First-principles data

MnMo2O8 (P-1, No. 2), 600 K by r2SCAN+U+rVV10 => intragranular κ_lat along the a axis (grain size 100 nm) 3.4 W m⁻¹ K⁻¹, lattice contribution to the thermal conductivity along b within one grain of size 100 nm 5.4 W m⁻¹ K⁻¹, lattice thermal conductivity along the c axis within a single 100 nm grain 1.8 W m⁻¹ K⁻¹
AgScZrS4 (Imma), at 600 K by DFT (r2SCAN) => intragranular κ_lat along the a axis (grain size 100 nm) 1.1 W m⁻¹ K⁻¹, lattice contribution to the thermal conductivity along b within one grain of size 100 nm 1.0 W m⁻¹ K⁻¹, lattice thermal conductivity along the c axis within a single 100 nm grain 0.96 W m⁻¹ K⁻¹
Ca2Pt3O8 (C2/m), at 300 K by DFT (r2SCAN) => intragranular κ_lat along the a axis (grain size 100 nm) 5.6 W m⁻¹ K⁻¹, lattice contribution to the thermal conductivity along b within one grain of size 100 nm 11 W m⁻¹ K⁻¹, lattice thermal conductivity along the c axis within a single 100 nm grain 12 W m⁻¹ K⁻¹
NbSe2Br2 (C2/m, No. 12), 600 K by r2SCAN+rVV10 => intragranular κ_lat along the a axis (grain size 100 nm) 1.5 W m⁻¹ K⁻¹, lattice contribution to the thermal conductivity along b within one grain of size 100 nm 2.2 W m⁻¹ K⁻¹, lattice thermal conductivity along the c axis within a single 100 nm grain 0.47 W m⁻¹ K⁻¹
AgZnGaS3 (Cm, No. 8), 600 K by DFT (r2SCAN) => intragranular κ_lat along the a axis (grain size 100 nm) 0.76 W m⁻¹ K⁻¹, lattice contribution to the thermal conductivity along b within one grain of size 100 nm 1.3 W m⁻¹ K⁻¹, lattice thermal conductivity along the c axis within a single 100 nm grain 0.70 W m⁻¹ K⁻¹
Li2In2SiS6 (Cc, No. 9), 600 K by DFT (r2SCAN) => intragranular κ_lat along the a axis (grain size 100 nm) 0.94 W m⁻¹ K⁻¹, lattice contribution to the thermal conductivity along b within one grain of size 100 nm 0.70 W m⁻¹ K⁻¹, lattice thermal conductivity along the c axis within a single 100 nm grain 0.99 W m⁻¹ K⁻¹
NiPtF6 (R-3, No. 148), 600 K by r2SCAN+U => intragranular κ_lat along the a axis (grain size 100 nm) 3.8 W m⁻¹ K⁻¹, lattice contribution to the thermal conductivity along b within one grain of size 100 nm 3.8 W m⁻¹ K⁻¹, lattice thermal conductivity along the c axis within a single 100 nm grain 5.1 W m⁻¹ K⁻¹
BaSm2ZnO5 (Pnma, No. 62), 300 K by DFT (r2SCAN) => intragranular κ_lat along the a axis (grain size 100 nm) 1.7 W m⁻¹ K⁻¹, lattice contribution to the thermal conductivity along b within one grain of size 100 nm 2.5 W m⁻¹ K⁻¹, lattice thermal conductivity along the c axis within a single 100 nm grain 1.7 W m⁻¹ K⁻¹